Calculated properties

Formula; Space group; Case; Theory; Remark; Result
I8 Pt3; P41212; -; optB88-vdW//rev-vdW-DF2; not checked against measurements; E_form (from solid Pt and I₂ gas) -0.47 eV per atom
CH2CNH* → CH2CN* + H* on the Si-terminated TaSi2(10-12) surface; -; -; rev-vdW-DF2; -; "TS N···H distance (bond cleavage) 1.52 Å; magnitude of the TS imaginary frequency with the slab atoms held fixed 1255 cm⁻¹; Bader charge on the adsorbate in the transition state (net) -2.03 e; zero-point energy contribution to the forward activation barrier -0.23 eV"
Al1 N1; P63mc; IDB* configuration of the (10-10) inversion domain boundary, hole concentration 10×10²⁰ cm⁻³; r2SCAN; not checked against measurements; fault energy per unit area 234 mJ/m²
amorphous Ta2O5 surface with an OH density of 4.7 nm⁻²; -; "tricarbonyl(trimethylenemethane)ruthenium adsorbed on a full inhibitor layer of ethanol (bound by EtOH + OH* → C2H5O* + H2O; 4.7 per nm²), less one molecule per cell,, in-plane cell area 1.27 nm²"; ωB97M-V//r2SCAN+rVV10; "not checked against measurements; one patch of a glass that a learned potential made; the slab has a lower form"; E_ads of the molecule (negative = bound) -0.72 eV
gas-phase dissociation SnH3(SiMe3)⁻ → SnH3⁻ + SiMe3; -; -; ωB97M-V//ωB97X-D3(BJ); "not checked against measurements; the ion is at best metastable"; 0 K dissociation energy 0.69 eV
self-diffusion along the boundary of an hcp Ti (10-12)[1-210] symmetric tilt bicrystal; -; -; RPBE; "the same calculation in r2SCAN missed its lab check; not relaxed in its magnetic state"; E_f(V_Ti) 1.25 eV
amorphous In-Ga-Zn oxide (In:Ga:Zn = 1:1:4); -; "Zn atom (bonded to 4 O; 2.28 Å from the defect) at an O vacancy holding two H (charge +2; as one H on metal and a hydroxyl; the missing O was bonded to 4 Zn; nearest metals Zn at 2.0 Å, Zn at 2.3 Å, Zn at 2.3 Å, Zn at 2.3 Å and Zn at 3.5 Å)"; r2SCAN; "such values missed their lab check; a learned potential made the glass"; "⁶⁷Zn quadrupolar coupling constant C_Q 37.7 MHz; asymmetry parameter of the nuclear quadrupole interaction 0.14"
low-density non-crystalline InGaZnO4 (mass density 5.53 g/cm³); -; "O atom (bonded to 2 In and 2 Ga; 2.81 Å from the defect) at an O vacancy (charge 0; the missing O was bonded to 3 In and 1 Ga; nearest metals In at 1.7 Å, Ga at 1.8 Å, In at 2.4 Å, In at 2.6 Å and Zn at 3.3 Å)"; HSE06 on r2SCAN geometries; "such values missed their lab check; a learned potential made the glass"; C_Q (e²qQ/h) of ¹⁷O 3.29 MHz
an O vacancy near the interface of HfO2 on Si(001); -; 5.3 Å into the amorphous HfO2 from interface 1, the upper (001) face of Si against HfO2, at a site bonded to 3 Hf, Fermi level at the VBM of Si, against O2 molecules; r2SCAN; "one site in one model; not checked against measurements"; "ΔHf (q = +1) 5.14 eV; ΔHf (q = 0) 6.54 eV"
Ca-Ta co-doped wurtzite AlN with 4.17% Ca and 2.08% Ta on the cation sites; -; stress-free, Al45Ca2TaN48 SQS supercell, one configuration; r2SCAN+rVV10; -; "volumetric mass density 3.476 g/cm³; effective polar phonon frequency (⊥ c) 653 cm⁻¹; effective polar phonon frequency (∥ c) 591 cm⁻¹"
Ca2 Cu2 Ga1; Immm; crystal structure from r²SCAN, cell edges a, b, c in order of increasing length; LAK; -; "ρλ along the a axis at constant λ 10.7 ×10⁻¹⁶ Ω m²; ρλ along the b axis at constant λ 16.3 ×10⁻¹⁶ Ω m²; product of bulk resistivity and electron mean free path for current along c, with constant mean free path 37.2 ×10⁻¹⁶ Ω m²; resistivity × mean free path (constant MFP, based on direction-averaged conductivity) 16.5 ×10⁻¹⁶ Ω m²"
activated complex of the gas-phase reaction between SiCl3(CH2CH2CH3) and Si(OH)(CH3)(OSiH3)2 yielding Si(CH3)(OSiH3)2(OSiCl2(CH2CH2CH3)) and HCl; -; "singlet path; second reactant: a molecular model of a silanol beside a methyl; surface modeled: a low-k organosilicate"; ωB97X-D3(BJ); -; "r_H–Cl (forming bond) 1.78 Å; Mayer bond order (MBO) of the H–Cl bond being formed 0.33"
4H-SiC; -; pair made of a C antisite on the Si site and a Cl-for-C substitution, 4H polytype, charge +3, Cs symmetry, local vibrational mode: the 2nd highest of 4; r2SCAN; may lie within the host's longitudinal optical band; "fractional contribution of the defect's carbon atom to the kinetic energy of the mode 0.43; fraction of the mode's kinetic energy on one C atom 1.54 Å from the defect C atom 0.10; fraction of the mode's kinetic energy on one C atom 1.53 Å from the defect C atom 0.10; fraction of the mode's kinetic energy on one C atom 1.52 Å from the defect C atom 0.08; vibration angle of the defect's C atom with respect to the c-axis 20 degrees"
reaction Ti(CH3CH(CH3)O)N* → TiN* + CH3CH(CH3)O* on N/Ti-terminated TiN(100); -; -; rev-vdW-DF2; -; "TS Ti···O distance (bond cleavage) 3.53 Å; magnitude of the TS imaginary frequency with the slab atoms held fixed 38 cm⁻¹; Bader charge on the adsorbate in the transition state (net) -0.75 e; zero-point energy contribution to the forward activation barrier -0.03 eV"
Al3 Hf1; I4/mmm; native Al interstitial, TiAl3 prototype, Pearson symbol tI8; PBEsol; the same calculation in r2SCAN missed its lab check on diffusion in compounds; "in-plane migration energy Em (⊥ c) 1.12 eV; Q⊥c (formation plus migration), stoichiometric crystal at 300 °C 2.19 eV; activation energy for migration along [001] 1.40 eV; c-axis diffusion activation energy Q, E_f + Em, stoichiometric composition at 300 °C 2.46 eV"
Ni–Kr pair (neutral atoms, isolated); -; lowest-energy state found, zero impact parameter, as a function of c.m. collision energy; scalar-relativistic Hartree-Fock; not checked against measurements; "internuclear separation at closest approach for E = 1 eV 2.579 Å; internuclear separation at closest approach for E = 3 eV 2.076 Å; internuclear separation at closest approach for E = 10 eV 1.631 Å; internuclear separation at closest approach for E = 30 eV 1.314 Å; internuclear separation at closest approach for E = 100 eV 1.019 Å; internuclear separation at closest approach for E = 300 eV 0.802 Å"